First-principles data

## m-ZrO2, substitutional F on the O site adjacent to substitutional La on the Zr site, charge +1, spin 1/2, on the O site with 3 Zr at a mean 2.09 Å, about C1 symmetry, nucleus: Zr with 7 O at 2.02 to 2.37 Å, 2.12 Å from the atom with the most spin
HSE06 results
remark: a lower, rearranged state exists; the isotropic part is numerically unsure by about 3 MHz; the isotropic part lacks core polarization
⁹¹Zr isotropic hyperfine coupling constant: 16.4 MHz